crystal, symmetry, system, functional, remark, result
wurtzite zinc oxide, P6₃mc, "Bi at the Zn position (Bi(Zn)), charge +2, spin 1/2, about C3v symmetry, nucleus: O with 4 Zn at 1.93 to 1.98 Å, 5.3 Å from the atom with the most spin, mean of 3 alike", DFT-HSE06, -, isotropic ¹⁷O hyperfine constant A_iso -2.74 MHz; anisotropic part b of the ¹⁷O hyperfine interaction (A∥ = a_iso + 2b) -0.68 MHz; ¹⁷O nuclear quadrupole coupling e²Qq/h -0.41 MHz; quadrupole asymmetry parameter 0.31; spin density integrated over the atom's Voronoi cell 0.004 electrons; Np↑ − Np↓ in the atom's PAW sphere 0.003 electrons
amorphous oxide of Ga and Zn in the atomic ratio 1:1, -, "O atom (bonded to 3 Ga; 3.84 Å from the defect) at interstitial H (charge -1; as H on metal; nearest metals Zn at 1.7 Å, Ga at 1.8 Å, Zn at 3.1 Å, Zn at 3.2 Å and Ga at 3.2 Å)", LAK on r2SCAN geometries, such values missed their lab check; a learned potential made the glass; usually not the lowest form at this charge, ¹⁷O quadrupole coupling constant (C_Q) 4.79 MHz